formula	functional	remark	log10 of the rate constant of the forward reaction in s⁻¹ at 200 °C	log10 of the rate constant of the forward reaction in s⁻¹ at 300 °C	log10 of the rate constant of the forward reaction in s⁻¹ at 400 °C
bond scission of adsorbed RuH(PF3)2 that gives Ru(PF3)2* and H* on ruthenium (0001)	harmonic transition-state theory on r²SCAN+rVV10//rev-vdW-DF2	the same calculation in rev-vdW-DF2 missed its lab check on barriers; a bond is so stretched that an adsorbate may be little more than its pieces; a ligand is bound by another atom than usual	9.1	9.7	10.2